Computed values

GGA-PBEsol predicts that trigonal InGa2Al3P6 (space group P3m1) has a wavenumber of the lowest-lying optical phonon at the Brillouin zone centre (negative if imaginary) of 42.12 cm^-1.

r²SCAN gives LiNbRuSi (space group F-43m) a wavenumber of the lowest-lying optical phonon at the Brillouin zone centre (negative if imaginary) of 231.1 cm^-1.

rVV10 gives tetragonal Rb2HCl (space group P4/mmm) a wavenumber of the lowest-lying optical phonon at the Brillouin zone centre (negative if imaginary) of 34.96 cm^-1.

rVV10 gives monoclinic C2N2O6S2 (space group C2/c) (at p = 1.5 GPa) a wavenumber of the lowest-lying optical phonon at the Brillouin zone centre (negative if imaginary) of 60.84 cm^-1.

PET-OMat-S (machine-learned potential) gives Nb3CrAl2Ge2 (space group P3m1) (remark: not the ground state) a wavenumber of the lowest-lying optical phonon at the Brillouin zone centre (negative if imaginary) of 27.61 cm^-1.

MACE-MPA-0 (machine-learned potential) gives tetragonal MgCdY6Zn4 (space group P4/mmm) a wavenumber of the lowest-lying optical phonon at the Brillouin zone centre (negative if imaginary) of 39.40 cm^-1.

MACE-MPA-0 (machine-learned potential) predicts that hexagonal Cu10AlPt (space group P-62m) has a wavenumber of the lowest-lying optical phonon at the Brillouin zone centre (negative if imaginary) of 65.45 cm^-1.

PET-OMat-S (machine-learned potential) gives cubic Mg3Cu3As4 (space group P-43m) a wavenumber of the lowest-lying optical phonon at the Brillouin zone centre (negative if imaginary) of 40.97 cm^-1.

rVV10 predicts that triclinic IFCl2 (space group P-1) has a wavenumber of the lowest-lying optical phonon at the Brillouin zone centre (negative if imaginary) of 40.81 cm^-1.

GGA-PBEsol gives KNaAl2Ge2 (space group P4mm) (at 6 GPa) a wavenumber of the lowest-lying optical phonon at the Brillouin zone centre (negative if imaginary) of 76.62 cm^-1.

GGA-PBEsol gives trigonal BaAl2Hf2O8 (space group P-3) a wavenumber of the lowest-lying optical phonon at the Brillouin zone centre (negative if imaginary) of 53.63 cm^-1, a mean high-frequency relative permittivity of 2.927, a polarization-averaged long-wavelength refractive index of 1.711 and a birefringence Δn (ne − no) of 0.011.

PET-OMAD-S (machine-learned potential) predicts that orthorhombic Na8AgAuBr6 (space group Immm) has a wavenumber of the lowest-lying optical phonon at the Brillouin zone centre (negative if imaginary) of -34.29 cm^-1.